- Ag3 Se2 Ta1 Te2 (Cmm2, orthorhombic): PBEsol ΔHf -0.28 eV per atom
- Ag1 At4 In1 (I-4, tetragonal): r2SCAN direction-averaged hole mass mh (harmonic mean) 0.592 m0
- Ag1 Cu1 P1 S4 (I-4, tetragonal): AM05 density of states N(E) averaged over approximately EF ± 0.2 eV 0.648 states/eV per atom
- Ir1 Na1 Se2 (R3m, rhombohedral): PET-OMat-S (machine-learned potential) ΔHf -0.58 eV per atom
- B2 In1 Sb4 Sc1 (I-42m, tetragonal): PBEsol calculated band-gap energy 0.00 eV
- Hg1 Mg1 Se4 Zn2 (P-4m2, tetragonal): AM05 (remark: doubtful: it includes the strain energy of another functional's geometry) ΔHf -0.67 eV per atom
- Hg4 Se3 Te1 (Pmm2, orthorhombic): WC (remark: doubtful: it includes the strain energy of another functional's geometry) ΔHf -0.20 eV per atom
- La2 O6 Sn1 Sr1 (R-3, rhombohedral), -4.5% uniaxial strain along [11-20]: r2SCAN (remark: without LO-TO splitting) highest Γ-point phonon frequency 646 1/cm
- CoFeB2 (Amm2): MACE-MPA-0 (machine-learned potential) (remark: without LO-TO splitting) highest Γ-point phonon frequency 717 1/cm
- Ba2 Bi1 I1 (R-3m, rhombohedral): PBEsol ΔHf -1.42 eV per atom
- Ga7 N1 P6 (I-4m2, tetragonal): HSE06 calculated band-gap energy 1.63 eV
- In1 Pd1 Ta1 (Cmcm, orthorhombic): MS0 (remark: doubtful: it includes the strain energy of another functional's geometry) ΔHf -0.19 eV per atom